[HSE06 ΔSCF on r²SCAN+rVV10 geometries] non-crystalline SiO2 carrying 4.1 OH per nm² of surface, O atom (in a molecule with no bond to the surface; bonded to H and C; donating an H bond to O) of intact adsorbed EtCOOH, adsorption density 0.69 nm⁻² (remark: its lab check passed, but had no case like this; one small patch, and a learned potential made the glass; the surface is metastable, as it has a lower form): O 1s XPS peak position on a binding-energy scale zeroed at the adsorbate-free surface's vacuum level and calibrated with one measured line = 539.20 eV, O 1s binding energy shift relative to the substrate peak = 1.04 eV
[r²SCAN ΔSCF on r²SCAN+rVV10 geometries] Si(100)-(2×1) with the dangling bond of every dimer atom saturated by one H, O atom (bonded to 2 Si of the surface) of reacted MoO2Cl2 (split into Cl2HMoO (with H from the slab, on Si) and O (on Si)), adsorption density 0.85 nm⁻² (remark: its lab check passed, but had no case like this; other products may be lower): O 1s XPS peak position on a binding-energy scale zeroed at the adsorbate-free surface's vacuum level and calibrated with one measured line = 535.77 eV
[HSE06 ΔSCF on r²SCAN+rVV10 geometries] hydroxylated monoclinic HfO2 (-111) facet with 2.3 terminal OH and 2.3 μ-OH groups per nm², O atom (in C3H9HfNO; bonded to H and Hf, and to Hf of the surface) of the adsorbed product of the step (O)2Hf(NEtMe)2* + H2O → (O)2Hf(NEtMe)(OH)* + HNEtMe (earlier: Hf(NEtMe)4 binds at O-H and loses NEtMe as HNEtMe, then the grafted group loses NEtMe as HNEtMe to another O-H), adsorption density 0.76 nm⁻² (remark: its lab check passed, but had no case like this; the product may have lower forms): O 1s XPS peak position on a binding-energy scale zeroed at the adsorbate-free surface's vacuum level and calibrated with one measured line = 536.64 eV, O 1s binding energy shift relative to the substrate peak = 1.45 eV
[HSE06 ΔSCF on r²SCAN+rVV10 geometries] α-Al2O3 (0001) (hydroxylated, bridging OH: 15.3 nm⁻²), surface O atom (bonded to 2 Al, and to Hf of the adsorbate; accepting an H bond from O; level with the adsorbate-free surface's top heavy atom) beside the adsorbed product of the step O-Hf(NEtMe)3* + H2O → O-Hf(NEtMe)2(OH)* + HNEtMe (earlier: Hf(NEtMe)4 binds at O-H and loses NEtMe as HNEtMe), adsorption density 0.73 nm⁻² (remark: its lab check passed, but had no case like this; the product may have lower forms): O 1s XPS peak position on a binding-energy scale zeroed at the adsorbate-free surface's vacuum level and calibrated with one measured line = 533.47 eV, O 1s binding energy shift relative to the substrate peak = -0.68 eV